DFT results

Within DFT (r2SCAN), the (010) surface plane of Mn3Fe9Co [P1] is found to have a surface energy σ of 2.56 J m⁻².
The (0001) surface plane of CoRu3 [P63/mmc] was studied in DFT (r2SCAN), where its surface energy σ equals 2.58 J m⁻².